Calculated properties

DD-RSH-CAM gives a chlorine interstitial in trigonal Te in P3121, trigonal (remark: an unsure finite-size correction; a charge may not be stable; a lower state may be missing; spin-orbit coupling matters here, and is left out; this method missed its lab check) an E_CBM - E(−1/+1) of 0.03 eV.